Computed values

Cs2Ta3Ru2MoTe6 in Pm by r2SCAN, from the Fermi surface -> mean plasma frequency 0.90 eV
eta-NTi₄Zn₂ by r2SCAN, from the Fermi surface -> mean plasma frequency 1.56 eV
A15 Nb₃Si in Pm3̄n by r2SCAN, from the Fermi surface -> mean plasma frequency 3.94 eV
AuPtSr₂ in Fm3̄m by r2SCAN+rVV10, from the Fermi surface -> mean plasma frequency 5.30 eV
OsPr₃ in Pnma by r2SCAN, from the Fermi surface -> mean plasma frequency 1.94 eV
ScTiN2 in R-3m by r2SCAN, from the Fermi surface -> mean plasma frequency 5.67 eV
SnF3 in R-3c by r2SCAN+rVV10, from the Fermi surface -> mean plasma frequency 3.56 eV
InSn₃ in Pm3̄m by r2SCAN+rVV10, from the Fermi surface -> mean plasma frequency 9.94 eV